First-principles data

Compound	Symmetry	System	Theory	Remark	Result
intermetallic MoAu6Al	P4/mmm	-	PBEsol	not the ground state	calculated band gap 0.00 eV
gallium aluminum phosphide (Ga4Al3P7)	R3m	-	r2SCAN	-	density 3.355 g/cc; mean nearest-neighbor separation 2.364 angstrom; a 3.864 angstrom; c-axis lattice parameter 66.23 angstrom; avg. NN distance at the P site (4 neighbors) 2.366 angstrom
magnesium cadmium sulfide (MgCd2S3)	I-4m2	+0.5% uniaxial strain parallel to [001]	PBEsol	without LO-TO splitting	highest-frequency Γ mode without LO–TO splitting 348 cm-1
Tl2Cu6SeS3	Cm	-	HSE06	-	volume 19.1 Å³ per atom
rhodium aluminum boride (Rh6Al2B)	Fm-3m	-	HSEsol+SOC	-	electronic density of states near the Fermi level (within about 0.2 eV) 0.454 states/eV per atom
Pb2CdSnTe4	R-3m	-	OFR2	doubtful: it includes the strain energy of another functional's geometry	enthalpy of formation -0.38 eV atom⁻¹
BaHfAs2O8	C2/m	with the lattice vectors of BaHfP2O8	r2SCAN	-	mean nearest-neighbor separation 1.788 angstrom; avg. NN distance at the As site (4 neighbors) 1.674 angstrom
CsPSSe2	Immm	-	LDA	-	calculated band gap 0.90 eV